First-principles data

rev-vdW-DF2 run on CuAgCdSnSTe3 in P1 (remark: doubtful: it includes the strain energy of another functional's geometry) finished: E_mix (ref. Ag2CdSnSTe3 and Cu2CdSnSTe3, both Cm) = -2.763 meV atom⁻¹